Computed values

compound  space group  system  functional  remark  result
SrTl intermetallic  Pm-3m  -  r2SCAN-L  -  density of states N(E) averaged over approximately EF ± 0.2 eV 0.568 states/eV per atom; mean carrier speed at the Fermi energy 8.050 10⁵ m/s
WSi₂C₃(010) slab  Imm2  9.6 Å thick film  HSE06  -  density of states N(E) averaged over approximately EF ± 0.2 eV 0.173 states/eV per atom
nickel disulphide (NiS₂)  Pnnm  (100) surface plane, 4.5 Å thick film  r2SCAN+rVV10  -  density of states N(E) averaged over approximately EF ± 0.2 eV 0.752 states/eV per atom
AuIn intermetallic  P6₃/mmc  (10-10) surface plane, 3.7 Å thick film  LDA  doubtful  density of states N(E) averaged over approximately EF ± 0.2 eV 0.465 states/eV per atom
ScTaGa intermetallic  P4/nmm  (001) surface plane, 14.9 Å thick film  PBEsol  doubtful  density of states N(E) averaged over approximately EF ± 0.2 eV 0.589 states/eV per atom
ZrNb₄Mn₅ intermetallic  P4/mmm  (110) surface plane, 4.3 Å thick film  r2SCAN  doubtful  density of states N(E) averaged over approximately EF ± 0.2 eV 0.874 states/eV per atom
Zr3InC  C2/m  -  HSE06  -  density of states N(E) averaged over approximately EF ± 0.2 eV 0.308 states/eV per atom
Au₂InSn intermetallic  -  film with its surfaces parallel to the (11-20) planes, thickness: approx. 8 Å, indexing: ordered cell, substitution: Bi for outermost In  PBEsol  -  density of states N(E) averaged over approximately EF ± 0.2 eV 0.432 states/eV per atom
palladium telluride Pd₂Te₃  R-3c  (10-11) surface plane, 11.5 Å thick film  MGGAC  -  density of states N(E) averaged over approximately EF ± 0.2 eV 0.491 states/eV per atom
TaRuSi  P21/m  (010) surface, 5.6 Å film  HISS+SOC  -  density of states N(E) averaged over approximately EF ± 0.2 eV 0.466 states/eV per atom
RhNi₃ intermetallic  P6₃/mmc  -  TM  -  density of states N(E) averaged over approximately EF ± 0.2 eV 1.500 states/eV per atom; spin polarization near EF -71.04 %; largest single-site spin moment (m_max) 0.833 μB
pentavanadium trisilicide (V₅Si₃)  I4/mcm  (101) surface plane, 8.4 Å thick film  r2SCAN  -  density of states N(E) averaged over approximately EF ± 0.2 eV 0.672 states/eV per atom